Calculated properties

| formula | case | functional | remark | thermochemical onset at 0 K [eV] |
|---|---|---|---|---|
| F-loss channel forming WF2⁻ in DEA to gaseous WF3 | - | CCSD(T)//ωB97X-D3(BJ) | not checked against measurements; a ground state's spin is unsure | 4.14 |
| the gas-phase dissociative ionization e⁻ + RuBr2(CO) → RuBr2 + CO⁺ + 2 e⁻ | - | CCSD(T)//ωB97X-D3(BJ) | not checked against measurements | 15.31 |
| PtBr⁺ + CO + 2e⁻ channel in electron ionization of gas-phase PtBr(CO) | - | ωB97M-V//ωB97X-D3(BJ) | not checked against measurements | 11.71 |
| Cl-loss channel forming TiH2Cl⁻ in DEA to gaseous TiH2Cl2 | - | PBE0-D3(BJ)//ωB97X-D3(BJ) | not checked against measurements | 2.75 |
| the gas-phase ion-pair formation e⁻ + GaF3(NCMe) → GaF3⁻ + MeCN⁺ + e⁻ | NCMe: acetonitrile | PBE0-D3(BJ)//ωB97X-D3(BJ) | not checked against measurements | 11.08 |
| reaction SiH2Cl2(g) + e⁻ → SiHCl2⁺(g) + H⁻(g) + e⁻ | - | r2SCAN-D4//ωB97X-D3(BJ) | not checked against measurements | 10.92 |
| gas-phase dissociative electron attachment e⁻ + InMe(NEt2) → InMe⁻ + NEt2 | - | PBE0-D3(BJ)//ωB97X-D3(BJ) | not checked against measurements | 0.79 |
| gas-phase dissociative ionization e⁻ + Sb(OEt)2 → Sb(OEt)⁺ + OEt + 2 e⁻ | - | CCSD(T)//ωB97X-D3(BJ) | not checked against measurements; a structure keeps a stray imaginary mode | 10.48 |
| the gas-phase dissociative ionization e⁻ + CoFCl → CoF + Cl⁺ + 2 e⁻ | - | r2SCAN-D4//ωB97X-D3(BJ) | not checked against measurements; a ground state's spin is unsure | 17.35 |
| gas-phase dissociative electron attachment e⁻ + Zr(OEt)2 → Zr(OEt) + OEt⁻ | - | B2GP-PLYP-D3(BJ)//ωB97X-D3(BJ) | not checked against measurements; a ground state's spin is unsure; spin-contaminated | 3.35 |
| reaction Si(NCO)4(g) + e⁻ → Si(NCO)3⁻(g) + NCO(g) | - | B2GP-PLYP-D3(BJ)//ωB97X-D3(BJ) | not checked against measurements | 2.61 |
| NH2⁻ + Ir(NH2) fragmentation channel in DEA to gaseous Ir(NH2)2 | - | B2GP-PLYP-D3(BJ)//ωB97X-D3(BJ) | not checked against measurements | 3.03 |
| reaction IrOI(g) + e⁻ → IrI⁺(g) + O⁻(g) + e⁻ | - | PBE0-D3(BJ)//ωB97X-D3(BJ) | not checked against measurements; a ground state's spin is unsure | 11.92 |
| the gas-phase dissociative ionization e⁻ + HfEt(NMe2) → Hf(NMe2) + C2H5⁺ + 2 e⁻ | - | PBE0-D3(BJ)//ωB97X-D3(BJ) | not checked against measurements; the spin-orbit correction may lower a closed shell slightly too much | 10.88 |
| the gas-phase dissociative ionization e⁻ + TaCl4(NEtMe) → TaCl3(NEtMe) + Cl⁺ + 2 e⁻ | - | r2SCAN-D4//ωB97X-D3(BJ) | not checked against measurements | 16.91 |
| gas-phase electron-impact dissociative ionization MoI5 + e⁻ → I⁺ + MoI4 + 2e⁻ | - | B2GP-PLYP-D3(BJ)//ωB97X-D3(BJ) | not checked against measurements; includes a large, rough spin-orbit shift | 11.42 |